Computed values

## Ru(0001) (clean surface), reaction Ru(EtCp)(NC4H4) → C11H12NRu* + H* (by C-H scission; Ru(EtCp)(NC4H4) = (ethylcyclopentadienyl)(pyrrolyl)ruthenium) at a full inhibitor layer of (dimethylamino)trimethylsilane (bound by SiMe3(NMe2) → SiC5H14N* + ½ H2; 1.9 per nm²), cell footprint 1.57 nm²
r2SCAN+rVV10 results
remark: the inhibitors move aside, over an unknown barrier
d(C–H) of the reacting pair at the TS: 1.43 angstrom
d(H–Ru) of the reacting pair at the TS: 1.66 angstrom
d(C–Ru) of the reacting pair at the TS: 2.14 angstrom